Computed values

LAK + Landauer transport predicts that the Σ87 (11 -7 2)[11-2] symmetric tilt grain boundary in bcc W (remark: the same calculation in r2SCAN missed its lab check) has a specific resistance (resistance × area) of 1.46 fΩ m², an average electron reflection coefficient of 51.6 % and an area-normalised Landauer conductance, G/A of 0.3524 ×10¹⁵ S/m².
HSE06 hybrid DFT gives interstitial-type O defect near the boundary of non-crystalline HfO<sub>2</sub> on non-crystalline In<sub>3</sub>GaZn<sub>2</sub>O<sub>8</sub> (1.8 Å into the amorphous In3GaZn2O8 from interface 1, bonded to 1 Hf + 1 In + 1 O at charge +2, bonded to 2 Hf + 1 Zn at charge -2) (remark: one site in one model; its depth differs with its charge; this method missed its lab check) an isotropic O-17 hyperfine coupling constant of the atom with the largest spin density, charge state +1 of -46.0 MHz.